{"formula": "Ta4Al4Si2C9", "sg": "P-3m1, #164", "xc": "r2SCAN meta-GGA", "volume per atom [Å^3/atom]": 11.0}
{"formula": "Cs2Ga2Te5", "sg": "C2/c", "xc": "r2SCAN+rVV10", "formation energy [eV/atom]": -0.78}
{"formula": "ordered In0.75Al0.25Sb", "sg": "P-43m, #215", "xc": "r2SCAN+rVV10", "formation energy [eV/atom]": -0.20}
{"formula": "Rb4MgBr6", "sg": "R-3c, #167", "xc": "EOM-CCSD", "mean F-center absorption energy (EOM-CCSD) [eV]": 2.71, "F-centre transition energy (lowest band component, EOM-CCSD) [eV]": 2.27, "splitting of the F-center band components at the EOM-CCSD level [eV]": 0.80}
{"formula": "Mg2Zn5O7", "sg": "Cc, #9", "case": "(010) facet", "xc": "r2SCAN meta-GGA", "r2SCAN E_ads(H2, molecular) [eV]": -0.21}
{"formula": "SeO2", "sg": "P42/mbc", "case": "(100) surface, slab: large", "xc": "the study of adsorption in HSE06+D4 (starting from r2SCAN+rVV10's structures)", "hydrogen adsorption energy E_ads at the HSE06-D4 level [eV]": -0.25}
{"formula": "BaNiO3 (barium nickelate)", "sg": "P63/mmc, #194", "xc": "r2SCAN meta-GGA", "ρ [g/cc]": 6.49, "formation energy with respect to competing phases [meV/atom]": 134, "cohesive energy of the solid [eV/atom]": 4.87}
{"formula": "CsTi3O6", "sg": "Cm, #8", "xc": "r2SCAN meta-GGA", "remark": "the magnetic order is undecided", "magnetization M [μB/atom]": 0.10}
{"formula": "BaBi3", "sg": "Pm-3m", "xc": "r2SCAN+rVV10", "ρ [g/cc]": 9.49, "formation energy with respect to competing phases [meV/atom]": 48, "cohesive energy of the solid [eV/atom]": 3.01, "Fermi-level density of states [per eV per atom]": 0.51}
{"formula": "NiFeZr8Ru7Te8", "sg": "F-43m, #216", "xc": "r2SCAN+rVV10", "volume per atom [Å^3/atom]": 19.6}
{"formula": "MoHg7As7P6", "sg": "R3, #146", "xc": "r2SCAN+rVV10", "volume per atom [Å^3/atom]": 23.9}
{"formula": "BaCu2S2", "sg": "Pnma, #62", "xc": "r2SCAN meta-GGA", "G-modulus [GPa]": 35, "E [GPa]": 91}
{"formula": "Cu3In2AlTe6", "sg": "I-42d, #122", "xc": "r2SCAN+rVV10", "magnetization M [μB/atom]": 0.00}
{"formula": "CdIn2SnN4", "sg": "Pmn21, #31", "xc": "r2SCAN+rVV10", "formation energy [eV/atom]": -0.05}
{"formula": "cubic copper(I) selenide", "sg": "Fm-3m, #225", "xc": "r2SCAN meta-GGA", "formation energy [eV/atom]": -0.03, "observed": "formation enthalpy = -55 kJ/mol (α cubic)"}
{"formula": "Hf2C", "sg": "P-3m1, #164", "case": "(01-13) facet", "xc": "r2SCAN meta-GGA", "work function Φ [eV]": 3.71}
{"formula": "AlTa4S8", "sg": "R3m, #160", "xc": "r2SCAN meta-GGA", "formation energy [eV/atom]": -1.22}
{"formula": "Ca5Lu4Ge10", "sg": "Cmmm, #65", "xc": "r2SCAN meta-GGA", "formation energy [eV/atom]": -0.73}
{"formula": "Cu5Sb2", "sg": "R-3m, #166", "xc": "r2SCAN meta-GGA", "volume per atom [Å^3/atom]": 17.9}
{"formula": "HfTa", "sg": "Cmmm, #65", "xc": "r2SCAN meta-GGA", "G-modulus [GPa]": 35, "E [GPa]": 96}
{"formula": "pyrite-type CdSe2", "xc": "r2SCANh", "magnetization M [μB/atom]": 0.00}
{"formula": "InVO4", "sg": "P-1", "xc": "r2SCAN+rVV10", "ρ [g/cc]": 4.41, "formation energy with respect to competing phases [meV/atom]": 36, "cohesive energy of the solid [eV/atom]": 5.44, "observed": "InVO4 (phase not stated): density = 4.61 g/cm³ (crystalline phase)"}
{"formula": "NiPd5", "sg": "Cmmm, #65", "case": "(010) facet", "xc": "r2SCAN meta-GGA", "work function Φ [eV]": 4.96}
{"formula": "LaNiPb3", "sg": "Cmmm, #65", "case": "(111) facet, treated as non-magnetic", "xc": "r2SCAN meta-GGA", "surface energy [J m⁻²]": 0.64}
{"formula": "NaTa4Ni20Cu4Te4", "sg": "P4/mmm, #123", "xc": "r2SCAN meta-GGA", "formation energy [eV/atom]": -0.25}
{"formula": "PtSbAs", "sg": "Pnma, #62", "case": "(112) facet", "xc": "DFT-LDA", "work function Φ [eV]": 4.92}
{"formula": "K2HfGeO5", "sg": "Cmcm, #63", "xc": "r2SCAN+rVV10", "G-modulus [GPa]": 48, "E [GPa]": 128}
{"formula": "TaWCoTl", "sg": "I4/mmm, #139", "xc": "r2SCAN meta-GGA", "magnetization M [μB/atom]": 0.00}
{"formula": "La2Au2In", "sg": "P4/mbm, #127", "case": "(111) facet", "xc": "r2SCAN+rVV10", "work function Φ [eV]": 3.20}
{"formula": "Ac2CoSi", "sg": "R3m, #160", "xc": "r2SCAN+rVV10", "energy barrier for interlayer sliding [meV/Å²]": 1.43, "interlayer sliding barrier (at the harder gap if there are two) [meV/Å²]": 1.43}
{"formula": "TiNbTe4", "sg": "C2/m, #12", "case": "treated as non-magnetic", "xc": "r2SCAN+D4", "volume per atom [Å^3/atom]": 27.6}
{"formula": "Na2Mg2OSe2", "sg": "I4/mmm, #139", "xc": "a learned potential, on a structure that the potential relaxed and DFT didn't", "volume after relaxation with a machine-learning interatomic potential instead of DFT [Å^3/atom]": 17.74, "MLFF formation energy E_form of the MLFF-optimised structure without DFT re-optimisation [eV/atom]": -1.821, "MLP-predicted formation energy with respect to competing phases for a structure relaxed by the MLP only, without DFT [meV/atom]": 56}